First-principles data

TiRuGe(001) slab in P4/nmm, 6.1 Å film / PBEsol / work function: 3.78 eV